DFT results

NiCu3 (Pm-3m), on the lattice of NiPt3 | MN15-L | net spin moment 0.02 μ_B/atom